Simulation summary

* CuCeOS (P4/nmm, #129): r²SCAN formation energy -2.20 eV per atom
* NaLiNb2S4 (P-3m1): HSE (remark: without LO-TO splitting) highest zone-center phonon frequency 433 cm⁻¹
* Ac₂SeSBr₂ (P-4m2, #115), biaxially strained by +0.5% in the (001) plane: r²SCAN (remark: without LO-TO splitting) highest zone-center phonon frequency 209 cm⁻¹
* PbInO₃ (P-31m, #162): DFT-LDA lowest optical phonon at the zone centre (negative if imaginary) 66.12 cm⁻¹
* SnMo₅ (P2/m, #10): DFT-LDA density of states within about 0.4 eV of the Fermi level 0.833 states/eV per atom
* HgAg₂SiS₄ (Pmn2₁, #31): TASK calculated smallest direct gap 1.510 eV
* WRh4 (I4/mmm): r²SCAN (remark: without LO-TO splitting) highest zone-center phonon frequency 237 cm⁻¹
* Mg4ZnSe5 (R3m), -1.5% uniaxial strain along [1-100]: HISS calculated smallest direct gap 3.378 eV
* In₂CuIr (Pmmm, #47): GGA-PBEsol Poisson's ratio (Hill average) 0.367, longitudinal speed of sound in a polycrystal 4.050 km/s, transverse speed of sound in a polycrystal 1.854 km/s, elastic Debye temperature 244.2 K
* Mg5CdS6 (C2/m): GGA-PBEsol (remark: without LO-TO splitting) highest zone-center phonon frequency 333 cm⁻¹
* ordered CrS₁.₅Se₀.₅ (P3m1, #156), under 8 GPa: r²SCAN+D3(BJ) change in volume -11.67 %
* In₅N₂PAs₂ (R3m, #160), biaxially strained by +0.8% in the (0001) plane: HSE volume 22.5 Å³ per atom
* ordered Mg₀.₂Zn₀.₈S₀.₂Se₀.₈ (R3m, #160), under 1.5 GPa: r²SCAN (remark: without LO-TO splitting) highest zone-center phonon frequency 350 cm⁻¹
* Al₃NbTi₂ (Cmmm, #65): PET-OMAD-S (machine-learned potential) (remark: without LO-TO splitting) highest zone-center phonon frequency 306 cm⁻¹
* ZnHg₂CaS₄ (P3m1, #156): r²SCAN (remark: without LO-TO splitting) highest zone-center phonon frequency 330 cm⁻¹
* Sn₃Ni₂Cu₄Sb₃ (R32, #155), +3% biaxial (11-20) strain at constant perpendicular cell length: optB88-vdW density of states within about 0.4 eV of the Fermi level 0.439 states/eV per atom
* Sn₃Rh₂IrMn₃Ti₃ (Imm2, #44): r²SCAN (remark: doubtful: the gap is so narrow that the bands may be inverted) mean electron effective mass 1.89 electron masses
* LiCsO₂Cl (Cm, #8): HSEsol+SOC volume 23.1 Å³ per atom
* SrPtAuZn (R3m): GGA-PBEsol formation energy -0.59 eV per atom
* NiIrGe (P4/nmm, #129): r²SCAN+rVV10 formation energy -0.15 eV per atom
* Sn₃Ag₂Ca (P6/mmm, #191), using the BaAg₂Sn₃ cell parameters: BLYP (remark: without LO-TO splitting) highest zone-center phonon frequency 134 cm⁻¹
* ZrSn₂SiO₆ (R3, #146): r²SCAN+rVV10 (remark: without LO-TO splitting) highest zone-center phonon frequency 707 cm⁻¹
* Pb3GeO (Imma): BEEF-vdW volume 25.7 Å³ per atom
* SnCuHf (P-6m2, #187): r²SCAN-L formation energy -0.18 eV per atom